Simulation summary

According to r²SCAN-D4//PBE0-D3(BJ), the gas-phase reaction Ge(OMe)4 → GeH(OMe)3 + HCHO (remark: not checked against measurements) has a 298 K reaction enthalpy of 134.3 kJ mol⁻¹. At the harmonic transition-state theory on r²SCAN+rVV10//rev-vdW-DF2 level, the reaction BOCH(CH2N(CH3)2)(CH3)* → dmap* + B* on Cu(111) (dmap: 1-dimethylamino-2-propoxide) (remark: the same calculation in rev-vdW-DF2 missed its lab check on barriers) shows a log10 of the forward rate constant in s⁻¹ at 200 °C of -14.6, a log10 of the forward rate constant in s⁻¹ at 300 °C of -9.8, a log10 of the forward rate constant in s⁻¹ at 400 °C of -6.5 and a log10 of the reverse reaction rate per site in s⁻¹ at unit coverages and 300 °C of 5.6. At the HSE06 ΔSCF on r²SCAN+rVV10 geometries level, a surface N atom (bonded to Si, and to Mo of the adsorbate; 0.6 Å below the adsorbate-free surface's top heavy atom) beside reacted MoF6 (split into F5Mo (on N) and F (on Si)) on amorphous Si₃N₄ (NH₂: 4.3 nm⁻², NH: 4.3 nm⁻²) (adsorbed at an areal density of 0.86/nm²) (remark: its lab check passed, but had no case like this; one small patch, and a learned potential made the glass; the surface is metastable, as it has a lower form; other products may be lower; less sure, as electrons probably drifted into a level that the hole pulls down) shows a binding energy Eb of the nitrogen 1s level with respect to the vacuum level of the surface without adsorbates (calibrated to one measured line) of 401.68 eV and a N 1s relative binding energy (substrate line set to zero) of 0.61 eV. At the hybrid DFT (HSE06) level, boron incorporated on the gallium sublattice in wurtzite GaN (No. 186) (charge +1, spin 1/2, about C3v symmetry, nucleus: N with 4 Ga at 1.94 to 1.95 Å, 2.98 Å from the atom with the most spin, mean of 3 alike) shows an atomic p spin population ρp (PAW sphere) of 0.032 electrons.